## Sr3CaSn4O12 (Pm, #6)
r2SCAN results
average QTAIM charge of Sr: 1.62 e
average QTAIM charge of Ca: 1.62 e
average QTAIM charge of Sn: 2.58 e
average QTAIM charge of O: -1.40 e

## BaSrHgSn (F-43m, #216)
r2SCAN results
formation energy from the elements: -0.74 eV per atom

## LaInSb2 (P4/mmm, #123)
r2SCAN+rVV10 results
electric field gradient (EFG) Vzz at lanthanum nuclei: -5.02 ×10²¹ V/m²
lanthanum electric field gradient (EFG) asymmetry parameter: 0.00
La quadrupolar coupling constant CQ (absolute value): 25.0 MHz
highest-frequency La NQR line: 5.36 MHz
electric field gradient (EFG) Vzz at indium nuclei: 5.75 ×10²¹ V/m²
indium electric field gradient (EFG) asymmetry parameter: 0.00

## Sr2InMoO6 (I4/mmm, #139)
HSE06 results
computed bandgap: 1.66 eV

## Mg3Rh2Cu (Cmmm, #65)
r2SCAN results
remark: metallic, and in good metals electrons carry most of the heat
B/G: 1.84
speed of sound (longitudinal): 5.46 km/s
sound velocity vT (shear mode): 3.06 km/s
average acoustic velocity: 3.41 km/s
Debye characteristic temperature: 414 K
κL,min: 1.1 W m⁻¹ K⁻¹

## NaTl3Cu4Te2O12 (C2/m, #12)
r2SCAN results
VB1–VB2 splitting in the spin channel of the VBM: 0.00 eV

## Cs2Cu2TiS4 (P42/mcm)
r2SCAN+rVV10 results
number of 3p electrons per sulfur atom in filled states: 4.9
centre of gravity of the occupied S 3p states with respect to the top of the valence band: -2.93 eV

## TeSeO4 (Cc, #9)
r2SCAN results
conduction-band effective mass: 0.57 m₀

## CsK2TcBr8 (P2/m, #10)
r2SCAN+rVV10 results
mean atomic volume: 31.8 A^3/atom

## Ca2ZnGe3 (P63/mmc, #194)
r2SCAN results
remark: metallic, and in good metals electrons carry most of the heat
B/G: 1.50
speed of sound (longitudinal): 4.84 km/s
sound velocity vT (shear mode): 2.87 km/s
average acoustic velocity: 3.18 km/s
Debye characteristic temperature: 337 K
κL,min: 0.75 W m⁻¹ K⁻¹

## RbNdSe4 (P4/nbm, #125)
r2SCAN+rVV10 results
in-plane (ab) electron effective mass: 0.35 m₀
effective electron mass in the c direction: 3.0 m₀

## RbLiSiF6 (P312, #149)
r2SCAN results
average QTAIM charge of Rb: 0.94 e
average QTAIM charge of Li: 0.92 e
average QTAIM charge of Si: 3.41 e
average QTAIM charge of F: -0.88 e

## Ta2NbMo8 (C2/m, #12)
r2SCAN results
rigidity modulus: 109 GPa
Young's modulus: 286 GPa
Poisson ratio: 0.31
density: 11.4 g/cm3
bulk modulus −V(∂P/∂V): 252 GPa
universal anisotropy index A^U: 0.30

## Ca2Pd2Ge3 (Cmcm, #63)
r2SCAN results
ε2 at 3 eV excluding the intraband (Drude) term: 13
ε2 at 5 eV excluding the intraband (Drude) term: 6.9

## TlCu(SeO4)(OH) (P21/m)
r2SCAN results
effective hole mass parallel to b: 22 m₀
effective mass of holes at an angle of 11° to [10−1]: 26 m₀

## RbAgHgBr5 (C2/c, #15)
r2SCAN+rVV10 results
formation energy from the elements: -0.79 eV per atom